Computed values

GGA-PBEsol gives orthorhombic La-Y-Rh-Cu compound LaYRhCu (space group Amm2) (remark: without LO-TO splitting) a highest Γ-point phonon frequency of 174 1/cm. PET-OMat-S (machine-learned potential) gives PbGe2Si5 (space group P3m1) (remark: without LO-TO splitting) a highest Γ-point phonon frequency of 472 1/cm.